## the reaction NH2NH* → NHNH* + H* on Rh(211)
rev-vdW-DF2 results
d(N–H) at the transition state for the bond being cleaved: 1.51 angstrom
TS imaginary mode frequency with a frozen slab (absolute value): 1212 cm⁻¹
transition-state net Bader charge of the adsorbate: -0.33 e
ZPE correction to the forward barrier: -0.24 eV

## aqueous-phase Ge–H bond breaking by the OH⁻ ion in Ge(GeH3)3-H (a molecular model of germanium), 3 additional explicit water molecules, 1 M etchant, direct pathway without adduct formation
ωB97M-V/SMD//B3LYP-D4 results
remark: this method missed its lab check; no saddle was found, so a constrained structure stands in for it
electronic energy of the first transition state relative to the separated reactants (Ge-O forms and Ge-H breaks): 74.3 kJ/mol

## electron-impact dissociative attachment of Co(O)H gas forming CoO and H⁻
r2SCAN-D4//ωB97X-D3(BJ) results
remark: not checked against measurements; the double hybrid and the other functionals disagree
Eth (thermochemical, 0 K): 1.86 eV

## Ti adatom on suspended single-layer 1H-MoS2 with a single Re_Mo substitution
HSE06+rVV10 on r2SCAN+rVV10 geometries results
remark: the same calculation in r2SCAN+rVV10 missed its lab check
ETS − E_free atom for penetration through the sheet: -1.49 eV
transition-state energy for passing through the sheet, relative to an adatom on the pristine sheet: 0.73 eV

## fluorine substituting for oxygen in amorphous indium gallium zinc oxide (In:Ga:Zn = 2:1:3), averaged across sites, EF at the CBM, relative to half the F2 and half the O2 energies
HISS results
remark: a learned potential made the glass; not checked against measurements; some of its traps are shallow in r2SCAN, and may ionise in a larger cell
defect formation energy, q = -1: 0.56 eV

## 2H-molybdenum(IV) telluride in P63/mmc, Hf-for-Mo substitution
HSE results
remark: spin-orbit coupling matters here, and is left out; less sure for a partly filled d or f shell
(0/1-) level relative to the valence band maximum: 0.33 eV
(0/1-) level's depth below the conduction band minimum: 0.88 eV
(1-/2-) level relative to the valence band maximum: 0.68 eV
(1-/2-) level's depth below the conduction band minimum: 0.53 eV

## an adlayer of atomic W on W(110), 1.14 nm² cell
RPBE//rev-vdW-DF2 results
remark: not checked against measurements; a forced packing, past saturation
average formation energy per adsorbate at a coverage of 15.8 nm⁻², relative to bulk W: 0.62 eV

## hcp Ti(0001) / L12 Al3Sc(111) junction, listed bottom to top, 4:1 surface-cell match, strain ≤ 0.8%, close-packed rows parallel
LAK + Landauer transport results
remark: the same calculation in r2SCAN missed its lab check on sharp joins of pure metals; an idealized interface; may not be converged
resistance-area product: 8.81 fΩ m²
mean reflection coefficient for electrons arriving from the bottom Ti layer: 85.3 %
average reflection probability of electrons arriving from the overlying Al3Sc: 82.4 %
Landauer G/A: 0.09517 ×10¹⁵ S/m²

## gaseous AsH2(SiH3), name: (silyl)arsine
B2GP-PLYP-D3(BJ)//ωB97X-D3(BJ) results
remark: not checked against measurements; the ion is at best metastable
adiabatic electron affinity (AEA): -0.50 eV
anion VDE: 0.71 eV

## wz-Al0.75Sc0.25N:Zn,Zr with 8.33% Zn and 8.33% Zr as percentages of all cation sites, 0 GPa, Al28Sc12Zr4Zn4N48 quasirandom supercell, single configuration, one polar domain
GGA-PBEsol results
remark: the same calculation in r2SCAN+rVV10 missed its lab check
piezoelectric coefficient d33: 32.9 pm/V
piezoelectric coefficient d31: -11.9 pm/V
piezoelectric coefficient d15: -3.2 pm/V
effective d33,f of a film clamped by its substrate, along c: 15.66 pm/V

## surface-fluorinated rutile-type SnO2(110) with an areal F density of 9.3 nm⁻², reaction Sn* + 4 F* + 4 Sn(acac)2(g) → Sn vacancy + Sn(acac)4(g) + 4 SnF(acac)(g) at a top Sn atom (originally bonded to 5 O and 1 F), cell area 1.29 nm²
RPBE//r2SCAN+rVV10 results
remark: r2SCAN+rVV10 missed its lab check on which materials etch; sensitive to the slab's thickness
overall reaction energy per removed atom: 2.55 eV

## non-crystalline Al2SiO5, reaction Si-O + H2O → Si-OH + H-O of one molecule with one Si-O bond, at a representative 1.66 Å Si–O bond, with the attacked Si coordinated by 4 O, and the leaving O by 1 Si and 2 Al at 106° and 116° to that bond
PBE0-D3(BJ) on r2SCAN+rVV10 geometries results
remark: not checked against measurements; a learned potential made the glass; other bonds change too; the search is unsure in glasses with a metal
E(pre-reaction complex) − E(empty glass) − E(free molecule): -0.83 eV

## Ir(111), with a quarter layer of O in fcc hollows (2×2), reaction Pt(MeCp)Me3 → C9H15Pt* + H* (dissociative adsorption), 1.02 nm² cell
transition-state theory on r2SCAN+rVV10 results
remark: this method missed its lab check on barriers
log k (base 10, s⁻¹) referenced to the adsorbed state, T = 100 °C: 0.9
log k (base 10, s⁻¹) referenced to the adsorbed state, T = 200 °C: 3.4
log k (base 10, s⁻¹) referenced to the adsorbed state, T = 300 °C: 5.0
log k (base 10, s⁻¹) referenced to the adsorbed state, T = 400 °C: 6.2

## rearranged bare (010) surface of β-Ga2O3 after chlorine replaces 5.1 oxygen atoms per square nanometer in a ratio of 2 Cl to one O, cell area 1.37 nm²
HSE06//r2SCAN+rVV10 results
remark: a rebuilt layer, which a real surface needn't reach
E_VBM − E_vac for the upper half of the slab: -8.78 eV
lowest empty level of the top half of the slab, measured from vacuum: -4.07 eV

## InGaZnO4 (indium gallium zinc oxide) in P2/m, Mn-for-Ga substitution, no cation disorder, net spin moment per supercell 3 μB in charge state +1 and 4 μB in charge state 0
HSE06 + one-dimensional multiphonon theory results
remark: other routes probably dominate; such values missed their lab check badly, and real capture can be far faster
direct MPE hole capture cross section at 150 K (initial charge 0): 2.9e-17 cm²
direct MPE hole capture cross section at 450 K (initial charge 0): 1.2e-17 cm²
hole trapping coefficient at 300 K via direct multiphonon emission, trap charge state 0 prior to capture: 1.4e-10 cm³/s
Ea(σp) near 300 K, q = 0 before capture: -0.02 eV

## bare Ru(0001), bis(2,4-dimethylpentadienyl)ruthenium adsorbed, 1.01 nm² cell
transition-state theory on rev-vdW-DF2//r2SCAN+rVV10 results
remark: this method missed its lab check on desorption; crowded by its periodic images; the adsorbed molecule has a nearly broken bond
Arrhenius parameter Ea of molecular desorption at 250 °C: 3.23 eV
base-10 logarithm of the rate constant for desorption of the intact molecule in s⁻¹ at 150 °C: -18.8
base-10 logarithm of the rate constant for desorption of the intact molecule in s⁻¹ at 250 °C: -11.4
base-10 logarithm of the rate constant for desorption of the intact molecule in s⁻¹ at 350 °C: -6.5
base-10 logarithm of the rate constant for desorption of the intact molecule in s⁻¹ at 450 °C: -2.9

## c-elemental silicon, W at an interstitial site, net spin moment: 1 μB for charge +1, 0 μB for charge 0
HSE results
(1+/0) level relative to the valence band maximum: 0.36 eV
(1+/0) level's depth below the conduction band minimum: 0.78 eV
observed: Si (Fd-3m): defect level above the valence band 0.4 eV (for W, donor, probably interstitial), defect level above the valence band 0.4 eV (for W, donor, interstitial W, DLTS)

## the 180° domain wall on (11-20) in wurtzite Al0.917Sc0.042Y0.042N, the armchair inversion boundary, one random arrangement of 240 sites
PBEsol on r2SCAN+rVV10 geometries results
remark: not checked against measurements
domain wall formation energy (DWE): 246 mJ/m²
mean DW migration barrier, planar wall, per step: 254 mJ/m²

## gas-phase dissociative electron attachment e⁻ + Mo(CO)(CNMe) → Mo(CO)⁻ + CNMe, CNMe: methyl isocyanide
ωB97M-V//ωB97X-D3(BJ) results
remark: not checked against measurements; a ground state's spin is unsure; spin-contaminated
Eth (thermochemical, 0 K): 0.69 eV

## m-hafnium(IV) oxide, defect pair of a Si-for-Hf substitution and an O self-interstitial, charge -2, at a 3-fold site of O, C1 symmetry, local vibrational mode: the 3rd highest of 3
r²SCAN results
remark: its lab check passed, but had no case like this; may lie within the host's longitudinal optical band
²⁸Si→³⁰Si isotope shift of the harmonic frequency for the defect's Si atom: -6.2 cm⁻¹

## hydrogenated amorphous carbon (a-C:H) with 36% H (modelled as C96H54), one Ne atom, at one cell's bottleneck, in a ring of 26 C atoms, centred 1.43 Å from the nearest atom of the undisturbed glass, closest contact Ne to H 1.92 Å, at the transition state
r2SCAN+rVV10 results
remark: the glass is a bond-switching model
atoms-in-molecules (AIM) charge on neon: -0.05 e
largest atomic displacement u_max (glass atoms only): 0.60 angstrom
E_strain (glass): 0.24 eV

## Si4O5N2 on Si(001), Si dangling bond (backed by three Si, a centre of the Pb family) near the interface, 0.9 Å into the Si from interface 1, total charge 0, reaction: Si-H + H′2 → Si-H′ + HH′
r2SCAN+rVV10 results
remark: one path at one site in one model; the same calculation in HSE06 missed its lab check
relative energy of the initial configuration (zero: neutral passivated defect alone + gaseous H2): 0.39 eV
energy at the top of the reaction barrier, taking the isolated uncharged passivated site plus H2 in vacuum as zero: 2.42 eV
energy of the reaction end point, taking the isolated charge-neutral passivated site plus H2(g) as zero: 0.50 eV

## amorphous InZnO_x (In/Zn = 1/3), Zn atom (with a share of the trapped electrons; neighbours O at 1.92 and 1.94 Å; nearest metal Zn at 2.39 Å; 1.74 Å from the defect) at an O vacancy holding one H (charge -1; as H on metal; the missing O was bonded to 1 In and 3 Zn; nearest metals Zn at 1.5 Å, Zn at 1.7 Å, Zn at 1.8 Å, Zn at 2.6 Å and Zn at 2.9 Å)
HSE06 ΔSCF on r2SCAN geometries results
remark: not checked against measurements; a learned potential made the glass; metals trap two of the electrons, and in HSE06 such forms are almost never as stable as charge +1; without the cell's charged background, about 0.2 eV higher per unit of positive charge
Zn 2p core-level binding energy shift relative to the Zn average in the defect-free film: 0.47 eV

## GeO2 on (110)-oriented Ge, Ge atom (bonded to 1 O at 1.79 Å and 3 Ge at 2.45 to 2.46 Å; 0.9 Å into the Ge from the interface) in a stack
HSE results
remark: one small model of the interface
q_IAO(Ge) in the ground state: 0.41 e

## In-Ga-Zn oxide (amorphous, 5:1:6 metal atomic ratio), O atom (neighbours In at 2.07 Å (which has 5 O), In at 2.07 Å (5 O), In at 2.12 Å (5 O); 2.74 Å from the defect) at an O vacancy (charge +2; the missing O was bonded to 1 In, 1 Ga and 1 Zn; nearest metals Zn at 2.4 Å, Ga at 2.7 Å, In at 2.8 Å, Zn at 3.2 Å and Zn at 3.3 Å), 1 eV line broadening, absolute energy scale set by the measured peak of ZnO
r2SCAN with half a core hole results
remark: not checked against measurements; a learned potential made the glass
absolute height of the 1st of 3 peaks in the oxygen K-edge absorption spectrum: 1.22 Mb
oxygen K-edge photoabsorption cross section at peak 2 of 3: 0.88 Mb
O K-edge XAS peak height (absolute cross section, 3rd of 3 peaks): 0.57 Mb

## gaseous TiMe3, name: trimethyltitanium
CCSD(T)//ωB97X-D3(BJ) results
remark: not checked against measurements
IE_v: 7.36 eV
adiabatic ionisation energy: 6.91 eV

## gaseous BrF2, name: bromine difluoride
ωB97M-V//ωB97X-D3(BJ) results
ΔE_relax (cation, neutral geometry → cation geometry): -1.64 eV
energy change of the anion on relaxation from the neutral geometry: -0.88 eV

## clean Si(001)-2×1, with one As atom just under the site, reaction SiH2Cl2(g) → SiHCl2* + H* (dissociative adsorption) at the two atoms of one dimer (bare Si and bare Si), 2.36 nm² cell
transition-state theory on HSE06-D3(BJ)//r2SCAN+rVV10 results
remark: r2SCAN+rVV10 missed its lab check on barriers; its electronic state is in doubt
log10 of the gas-surface reaction rate in s⁻¹ per free site at a reactant gas pressure of 1 Torr and 400 °C: 2.1
log10 of the gas-surface reaction rate in s⁻¹ per free site at a reactant gas pressure of 1 Torr and 600 °C: 2.0
log10 of the gas-surface reaction rate in s⁻¹ per free site at a reactant gas pressure of 1 Torr and 800 °C: 1.9
log10 of the gas-surface reaction rate in s⁻¹ per free site at a reactant gas pressure of 1 Torr and 1000 °C: 1.9
log k (base 10, s⁻¹) referenced to the adsorbed state, T = 400 °C: 10.0
log k (base 10, s⁻¹) referenced to the adsorbed state, T = 600 °C: 10.5

## aqueous cleavage of the Si-O bond of SiF3-OPO(OH)2 (a cluster model of phosphosilicate glass) by HF with H3O⁺, with 3 extra water molecules treated explicitly, 1 mol L⁻¹ preassembled etchant, via an associative pathway
ωB97M-V/SMD//B3LYP-D4 results
remark: this method missed its lab check
Δ‡G at 25 °C (greatest increase from the reactants or any preceding local minimum): 28.4 kJ mol⁻¹
common logarithm of the transition-state theory (TST) rate per bond per second with 1 molar pre-associated etchant at 25 °C: 7.8

## α-quartz silicon(IV) oxide in P3221, defect pair of a N-for-O substitution and Na at an interstitial site, charge +1, C1 symmetry, local vibrational mode: the 2nd highest of 2, an asymmetric Si-N-Si stretch, in a phonon gap
r²SCAN results
remark: its lab check passed, but had no case like this
harmonic frequency: 999 cm⁻¹
harmonic LVM frequency (defect nitrogen as ¹⁵N instead of ¹⁴N): 982 cm⁻¹
harmonic vibrational wavenumber after ¹⁶O → ¹⁸O isotopic substitution of one O atom near the defect: 974 cm⁻¹

## Si-terminated bare CoSi2(111) surface (outermost trilayer Si-Co-Si), O atom (bonded to H and C, and to Si of the surface) of intact adsorbed MeOH, surface coverage 0.91 nm⁻²
r2SCAN on r2SCAN+rVV10 geometries results
Bader charge on O in the ground state: -1.33 e
Bader charge on O in the core-hole state, including the charge of the hole: -0.91 e
Bader electrons gained by the adsorbate upon core-hole creation (overestimates the charge transfer): 0.45

## tetragonal (P42/nmc) ZrO2 with Si on 6.25% of the cation sites, clamped to the polar phase's (111) plane at +3% biaxial strain, in its own lowest orientation, one quasi-random Zr30Si2O64 cell
r²SCAN results
remark: the same calculation in r2SCAN+rVV10 missed its lab check; the tetragonal cell is distorted, and is tetragonal only on average
ΔE relative to the m-phase film: -35.4 meV per formula unit